Simulation summary

dried a-SiO2 with strained, exposed Si atoms and 1.4 free OH groups per nm², surface Si atom (bonded to 4 O, and to S of the adsorbate; 1.5 Å below the adsorbate-free surface's top heavy atom) beside intact adsorbed MeSH, adsorbate coverage of 0.69 per nm² by HSE06 ΔSCF on r2SCAN+rVV10 geometries (remark: its lab check passed, but had no case like this; one small patch, and a learned potential made the glass; the surface is metastable, as it has a lower form) → Si 2p3/2 core-electron binding energy (CEBE) from the adsorbate-free substrate's vacuum level on a scale anchored to one measured line 109.40 eV, silicon 2p3/2 core-electron binding energy shift (ΔCEBE) from the same level in the substrate 0.55 eV
bare (010) surface of NiSi (space group Pnma, b < a and b < c), surface Si atom (bonded to 4 Ni and Si, and to C of the adsorbate; 0.2 Å above the adsorbate-free surface's top heavy atom; one of 2 alike) beside intact adsorbed NiCp2, adsorbate coverage of 0.89 per nm² by RPBE ΔSCF on r2SCAN+rVV10 geometries (remark: its lab check passed, but had no case like this; the thin slab distorts; the surface is metastable, as it has a lower form; partly dissociated, with a bond stretched by over 18%) → EB(Si 2p3/2) (EF = 0, calibrated to one experimental line) 99.34 eV, silicon 2p3/2 core-electron binding energy shift (ΔCEBE) from the same level in the substrate -0.34 eV